Compound; Space group; Case; Method; Result
YTi2Pd9; P4/mmm; Cu substituting for Pd (site 4 of 4), 1 in 18; r²SCAN; density of states within about 0.4 eV of the Fermi level 0.278 states/eV per atom
Pu2SbP; P4/mmm; -; PBEsol+SOC; "density of states within about 0.4 eV of the Fermi level 2.599 states/eV per atom; largest spin moment on one atom 4.565 μB; largest orbital moment on one atom, in size 3.087 μB"
HgSn5Se6; C2/m; Bi_{Sn} center (site 1 of 3), substituted fraction x = 1/15; PBEsol; density of states within about 0.4 eV of the Fermi level 0.285 states/eV per atom
PtAg5; P4/mmm; -; r²SCAN; density of states within about 0.4 eV of the Fermi level 0.347 states/eV per atom